Task: estimate the B3LYP-D4/C-PCM result for TS2 for Si–Sn bond cleavage in SiF$_{3}$-SnH$_{3}$ (SiGeSn cluster model) by aqueous HF$_{2}$⁻ (3 further explicit waters, etchant at 1 mol/L, associative path; at this point: Si-F forms and H transfer).
Answer: interatomic distance r(Si-Sn) for the bond to the departing group 2.603 angstrom, absolute value of the imaginary frequency 137 1/cm, d(Si–F) of the forming bond 2.395 angstrom and ∠(incoming group···central atom–leaving group) 78 deg

Q: What does B3LYP-D4/C-PCM give for the second transition state in the aqueous oxidation of the Si-Sn bond of Si(OH)3-SnH3 (a cluster model of SiGeSn) by HO2⁻ (3 further explicit waters, etchant at 1 mol/L, multistep oxidation; at this point: Sn-O forms, Si-Sn breaks, O-O breaks and H transfer)?
A: The interatomic distance r(Si-Sn) for the bond to the departing group is 2.836 angstrom and the absolute value of the imaginary frequency is 171 1/cm.

Task: estimate the B3LYP-D4/C-PCM result for the first intermediate on the reaction path for Si–Sn cleavage by HF$_{2}$⁻(aq) in SiGeSn modeled as the Si(OH)$_{3}$-SnH$_{3}$ cluster (3 further explicit waters, etchant at 1 mol/L, associative path; at this point: adduct).
Answer: interatomic distance r(Si-Sn) for the bond to the departing group 2.854 angstrom, new-bond length d(Si–F) 1.690 angstrom and bond angle between the newly attached and departing groups 176 deg

Q: What does B3LYP-D4/C-PCM give for the third transition state in the aqueous cleavage of the Si-Sn bond of Si(OH)3-SnH3 (a cluster model of SiGeSn) by water (3 further explicit waters, in pure water, associative path; at this point: Si-O forms)?
A: The interatomic distance r(Si-Sn) for the bond to the departing group is 4.731 angstrom, the absolute value of the imaginary frequency is 126 1/cm, the d(Si–O) of the forming bond is 2.212 angstrom and the ∠(incoming group···central atom–leaving group) is 46 deg.

Q: What does B3LYP-D4/C-PCM give for the second intermediate in the aqueous cleavage of the Si-Sn bond of SiF3-SnH3 (a cluster model of SiGeSn) by F⁻ (3 further explicit waters, etchant at 1 mol/L, associative path; at this point: adduct)?
A: The interatomic distance r(Si-Sn) for the bond to the departing group is 2.663 angstrom, the new-bond length d(Si–O) is 1.960 angstrom and the bond angle between the newly attached and departing groups is 90 deg.

Q: What does B3LYP-D4/C-PCM give for the third intermediate in the aqueous cleavage of the Si-Sn bond of SiF3-SnH3 (a cluster model of SiGeSn) by HF2⁻ (3 further explicit waters, etchant at 1 mol/L, associative path; at this point: with the bond broken and a new group on the center)?
A: The interatomic distance r(Si-Sn) for the bond to the departing group is 4.902 angstrom.

Task: estimate the B3LYP-D4/C-PCM result for the second transition state in the aqueous oxidation of the Si-Sn bond of SiH2(OH)-SnH3 (a cluster model of SiGeSn) by H2O2 (3 further explicit waters, etchant at 1 mol/L, multistep oxidation; at this point: Sn-O forms, O-O breaks and H transfer).
Answer: interatomic distance r(Si-Sn) for the bond to the departing group 3.373 angstrom and absolute value of the imaginary frequency 251 1/cm

Task: estimate the B3LYP-D4/C-PCM result for the second transition state in the aqueous oxidation of the Si-Sn bond of SiH3-SnH3 (a cluster model of SiGeSn) by HO2⁻ (3 further explicit waters, etchant at 1 mol/L, multistep oxidation; at this point: Sn-O forms, Si-Sn breaks, O-O breaks and H transfer).
Answer: interatomic distance r(Si-Sn) for the bond to the departing group 2.717 angstrom and absolute value of the imaginary frequency 425 1/cm

Q: What does B3LYP-D4/C-PCM give for the fifth intermediate in the aqueous oxidation of the Si-Sn bond of SiF3-SnH3 (a cluster model of SiGeSn) by HO2⁻ (3 further explicit waters, etchant at 1 mol/L, multistep oxidation; at this point: with the bond broken and a new group on the center)?
A: The interatomic distance r(Si-Sn) for the bond to the departing group is 4.377 angstrom.

Task: estimate the B3LYP-D4/C-PCM result for the second reaction intermediate of Si-Sn bond breaking in the wet etching of SiGeSn by aqueous OH⁻ (cluster model SiH$_{2}$(OH)-SnH$_{3}$) (3 further explicit waters, etchant at 1 mol/L, associative path; at this point: with the bond broken and a new group on the center).
Answer: interatomic distance r(Si-Sn) for the bond to the departing group 5.174 angstrom

Task: estimate the B3LYP-D4/C-PCM result for the third transition state of the Si-Sn cleavage reaction in the aqueous etching of SiGeSn by HF (modeled with the SiH$_{2}$(OH)-SnH$_{3}$ cluster) (3 further explicit waters, etchant at 1 mol/L, associative path; at this point: Si-Sn breaks and H transfer).
Answer: interatomic distance r(Si-Sn) for the bond to the departing group 2.838 angstrom and absolute value of the imaginary frequency 542 1/cm